PBE0-D3(BJ)//ωB97X-D3(BJ) gives the gas-phase electron-impact dissociative ionization e + WO2Cl2 → WO2Cl⁺ + Cl + 2e (remark: not checked against measurements) a thermochemical threshold energy at 0 K of 14.09 eV. transition-state theory on rev-vdW-DF2//r2SCAN+rVV10 predicts that the reaction Mo(PhEt)2 → C16H19Mo* + H* (by C-H scission; Mo(PhEt)2 = bis(ethylbenzene)molybdenum) at a full inhibitor layer of trimethoxy(propyl)silane (bound by Si(nPr)(OMe)3 → SiC5H13O2* + CH2O* + ½ H2; 2.0 per nm²), less one molecule per cell, on clean (110) surface of tungsten (1.48 nm² supercell, gas pressure 10 Pa) (remark: not checked against measurements; from a constrained structure, not a true saddle; the reference layer relaxed to a lower form; with estimated vibrations) has a log10 of the net rate per site in s⁻¹, ignoring competing reactions (150 °C) of 4.2, a log10 of the net rate per site in s⁻¹, ignoring competing reactions (250 °C) of 4.1 and a log10 of the net rate per site in s⁻¹, ignoring competing reactions (350 °C) of 4.1. transition-state theory on rev-vdW-DF2//r2SCAN+rVV10 (no better than guessing on published processes) gives the initial uptake of bis(ethylcyclopentadienyl)ruthenium after the inhibitor CF3COOH (100 Pa; a full layer wherever it stays) on bare Ru(0001) versus amorphous Si3N4 with 4.3 NH2 and 4.3 NH per nm² (partial pressure of the precursor: 10 Pa) (remark: this method missed its lab check on sticking probabilities; first steps on ideal surfaces, not a film's selectivity; one patch of a glass that a learned potential made; the slab has a lower form; this approach missed its lab check on selectivity; uptake on Si3N4 may be too high) a log10 of the uptake rate on Ru(0001) over that on Si3N4 (150 °C) of -4.4. rev-vdW-DF2 predicts that BuPO3H2 adsorbed on bare Ru(0001) (coverage 0.63 per nm², intact) has a shortest bond from adsorbate O to surface Ru of 2.14 Å.